Mg<sub>2</sub>PdGa<sub>8</sub> (P4/mmm), neutral point defect V<sub>Mg</sub>, 33-atom supercell, referenced to the pure elements | PBEsol | formation energy 0.47 eV
InGa2AlAs4 (Pmm2), neutral As-on-In antisite, 32-atom cell, from the pure elements | LDA (remark: doubtful: it includes the strain energy of another functional's geometry) | formation energy 1.68 eV
CsNbP<sub>2</sub>O<sub>8</sub> (C2/m), neutral point defect Cu<sub>i</sub>, 36-atom supercell, referenced to the pure elements | r2SCAN | formation energy 1.63 eV
La<sub>3</sub>Rh<sub>7</sub>Au<sub>2</sub> (C2/m), neutral point defect V<sub>Au</sub>, 36-atom supercell, referenced to the pure elements | r²SCAN+D3(BJ) | formation energy 1.53 eV
La2RuPd (Fm-3m), neutral Ru vacancy, 32-atom cell, from the pure elements | TM (remark: doubtful: it includes the strain energy of another functional's geometry) | formation energy 0.01 eV
Ba3Ta2O7 (I4/mmm), neutral O vacancy (site 3 of 3), 24-atom cell, from the pure elements | HSE06 (remark: doubtful: it includes the strain energy of another functional's geometry) | formation energy 6.37 eV
Ga<sub>4</sub>Al<sub>4</sub>N<sub>7</sub>As (Cm), neutral point defect V<sub>N</sub> (site 2 of 7), 32-atom supercell, referenced to the pure elements | r2SCAN | formation energy 3.49 eV
MgZr<sub>5</sub>In<sub>6</sub> (P-1), neutral point defect In<sub>i</sub>, 24-atom supercell, referenced to the pure elements | PBEsol | formation energy 2.38 eV